## magnesium gallium hafnium nitride MgGa2HfN4 [R-3m, no. 166]
r2SCAN meta-GGA results
bulk modulus: 186 GPa

## yttrium hafnium nitride YHfN2 [R-3m, no. 166]
r2SCAN meta-GGA results
bulk modulus: 223 GPa

## lithium magnesium selenide Li2MgSe2 [R3m, no. 160]
r2SCAN+rVV10 results
bulk modulus: 40 GPa

## mercury zinc selenide HgZn2Se3 [Imm2, no. 44]
r2SCAN+rVV10 results
bulk modulus: 63 GPa